{"formula": "tetragonal Cs₂ReFBr₅", "sg": "I4mm, tetragonal", "xc": "r²SCAN", "remark": "not the ground state", "largest single-site spin moment (m_max) [μ_B]": 1.618}
{"formula": "trigonal K₂PbSnAs₂", "sg": "P3m1, trigonal", "xc": "HSE", "theoretical E_g (direct) [eV]": 0.723}
{"formula": "A15 Cr₃Rh", "case": "yttrium substitutional on rhodium, 25% Y-doped", "xc": "HSE12", "mean density of states in a window of roughly ±0.4 eV centred on E_F [states/eV per atom]": 0.681}
{"formula": "hexagonal Y₃MnAl₃Si₂", "sg": "P6̄2m, hexagonal", "xc": "SevenNet-0 (machine-learned potential)", "isotropic shear modulus μ (Hill approximation) [GPa]": 30.98, "VRH-averaged elastic modulus E [GPa]": 81.17, "C11 [GPa]": 93.85, "C12 [GPa]": 50.00, "C13 [GPa]": 57.36, "C33 [GPa]": 138.2}
{"formula": "Fe4CoNi11", "sg": "P4/mmm", "case": "Cu substituting for Fe (site 3 of 3), 25% Cu", "xc": "HSE", "mean density of states in a window of roughly ±0.4 eV centred on E_F [states/eV per atom]": 0.200, "spin polarisation near the Fermi level [%]": -12.85, "net spin magnetic moment per cell [μ_B]": 20.85, "largest single-site spin moment (m_max) [μ_B]": 3.486}
{"formula": "GeScGaTe4", "sg": "I-4", "xc": "PET-MAD-S 1.6 (machine-learned potential)", "ΔH_f [eV per atom]": -0.48}
{"formula": "tetragonal RbKCd₂As₂", "sg": "P4mm, tetragonal", "case": "neutral cadmium self-interstitial, vs. pure elements, 24 atoms/cell", "xc": "PET-OMAD-S (machine-learned potential)", "formation energy E_f [eV]": 2.01}
{"formula": "(0001)-oriented hexagonal Fe₃As surface", "sg": "P6₃/mmc, hexagonal", "case": "10.5 Å slab", "xc": "DFT-LDA", "remark": "doubtful: it includes the strain energy of another functional's geometry", "surface energy γ [J/m²]": 1.73}
{"formula": "tetragonal ScTiVIr₂", "sg": "I4̄m2, tetragonal", "xc": "MACE-MPA-0 (machine-learned potential)", "remark": "doubtful: it relaxed to a cell whose proportions differ from the given one's by over 8%", "bulk modulus [GPa]": 145}
{"formula": "tetragonal Cu₂PS₄", "sg": "I4̄2m, tetragonal", "xc": "r²SCAN", "cell parameter a [Å]": 5.478, "lattice constant c [Å]": 9.047, "mass density [g/cc]": 3.503, "average distance from each atom to its closest neighbor [Å]": 2.120, "shortest interatomic distance d_min [Å]": 2.059}
{"formula": "(101̄0)-oriented trigonal Cs₂CaCdI₆ surface", "sg": "P3̄m1, trigonal", "case": "7.1 Å slab", "xc": "HSE", "average distance from each atom to its closest neighbor [Å]": 3.194, "vertical distance between the film's topmost and bottommost nuclei [Å]": 4.785, "shortest interatomic distance d_min [Å]": 2.952}
{"formula": "(100)-oriented monoclinic Zn₆S₅Te surface", "sg": "C2, monoclinic", "case": "5.8 Å slab", "xc": "r²SCAN+D3(BJ)-ATM", "ionization energy [eV]": 5.77}
{"formula": "(001)-oriented monoclinic K₂TeBr₄I₂ surface", "sg": "C2/m, monoclinic", "case": "19.3 Å slab", "xc": "vdW-DF-cx", "ionization energy [eV]": 5.93}
{"formula": "Cs2Lu2Bi2S", "sg": "I4/mmm", "case": "neutral Bi vacancy, 35-atom cell", "xc": "r²SCAN+SOC", "mean density of states in a window of roughly ±0.4 eV centred on E_F [states/eV per atom]": 0.166}
{"formula": "(112̄0)-oriented rhombohedral MgHf₂C surface", "sg": "R3m, rhombohedral", "case": "9.8 Å slab", "xc": "HSE", "mean density of states in a window of roughly ±0.2 eV centred on E_F [states/eV per atom]": 0.516}
{"formula": "triclinic Ta₄VMoC₄", "sg": "P1̄, triclinic", "case": "neutral tantalum vacancy defect (site 1 of 2), vs. pure elements, 30 atoms/cell", "xc": "BEEF-vdW", "remark": "doubtful: it includes the strain energy of another functional's geometry", "formation energy E_f [eV]": 3.52}